{"formula": "HfZr2S2Te4", "sg": "Cm", "xc": "r²SCAN+D3(BJ)", "mean distance from S to its 3 nearest neighbours [Å]": 2.555}
{"formula": "Pt2SeS2Te", "sg": "P1", "xc": "r²SCAN+D3(BJ)", "mean distance from S to its 3 nearest neighbours [Å]": 2.459}
{"formula": "ZrSnPtS6", "sg": "Cm", "xc": "r²SCAN+rVV10", "mean distance from S to its 3 nearest neighbours [Å]": 2.517}
{"formula": "Sn2PtSe4S2", "sg": "C2/m", "xc": "HSE06+D3", "mean distance from S to its 3 nearest neighbours [Å]": 2.458, "mean distance from Se to its 3 nearest neighbours [Å]": 2.646}
{"formula": "Al8C2S3O5", "sg": "P1", "xc": "HSE", "mean distance from S to its 3 nearest neighbours [Å]": 2.260}
{"formula": "NbSn2Se3S3", "sg": "Cm", "xc": "r²SCAN+D3(BJ)", "mean distance from S to its 3 nearest neighbours [Å]": 2.552, "mean distance from Se to its 3 nearest neighbours [Å]": 2.687}